First-principles data

| crystal | symmetry | case | functional | remark | result |
|---|---|---|---|---|---|
| Na2AuF | R-3m | - | WC | - | DOS within ~0.2 eV of EF 0.178 states/eV per atom; Fermi velocity averaged over the Fermi surface 8.951 10⁵ m/s |
| cadmium(II) sulfide (CdS) | R3m | +0.75% isotropic strain within the (0001) plane | DFT-LDA | - | strain energy per atom 0.875 meV atom⁻¹; mean biaxial stress (tension positive) 0.767 GPa |
| CdSiF6 | R-3 | (10-10)-plane biaxial strain: +2%, cell clamped out of plane | DD-PBE0 | - | calculated band gap 11.5 eV |
| VMo5Ge2 | P-4m2 | - | DFT (PBEsol) | - | formation energy -0.3 eV/atom |
| InAl5P4As2 | P3m1 | - | HSE06 hybrid DFT | - | calculated direct band gap 2.094 eV |
| RuIrAu2 | I-4m2 | - | PBEsol+DMFT | doubtful: differences from other cells or methods may come from unequal k-meshes, smearings or other settings | quasiparticle mass renormalization 1.203 |
| Ca2AgAu5Ga4 | Immm | - | PET-MAD-S 1.6 (machine-learned potential) | - | speed of sound (shear waves, polycrystal) 1.721 km/s; Debye temperature ΘD from the average sound velocity 214.1 K |
| Sc3Pd2Mg3Si | P-62m | - | PET-OMAD-S (machine-learned potential) | doubtful: it relaxed to a cell whose proportions differ from the given one's by over 8% | formation energy -0.5 eV/atom |